Calculated properties

Crystal & Symmetry & Case & Theory & Remark & Calculated bandgap [eV] & measured \\
\hline
ZnTe & P63mc & start: r²SCAN & GW (G0W0 from r²SCAN) & - & 2.50 & ZnTe (phase not stated): band gap 2.25 eV (direct, mainly room-temperature values) \\
Pr2TiO5 & Pnma & - & HSE06 hybrid DFT & 4f levels left out & 5.17 & - \\
hexagonal La₂O₃ & - & - & HSE06 hybrid DFT & - & 5.28 & band gap 5.5 eV \\
Cu₂SnTeS₂ & Cmc2₁ & - & HSE06 hybrid DFT & - & 0.73 & - \\
Cu₃TaSe₃S & R3m & - & HSE06 hybrid DFT & - & 2.48 & - \\
Ag2ZnGeTe4 & I-4 & - & r²SCAN+rVV10 & - & 0.43 & - \\
La₃CuSnSe₇ & P6₃ & - & HSE06 hybrid DFT & - & 2.18 & - \\
HfTcB2 & Pnma & - & r2SCAN meta-GGA & - & 0.00 & - \\
N2S3O & Cc & - & optB86b-vdW & - & 2.13 & - \\
Mg₃MoO₆ & R3 & - & DD-r²SCANH with spin-orbit coupling & - & 4.71 & - \\
Ni20Al3B6 & Fm-3m & - & r2SCAN meta-GGA & - & 0.00 & - \\
UHf₄C₅ & R-3m & - & r2SCAN meta-GGA & - & 0.00 & - \\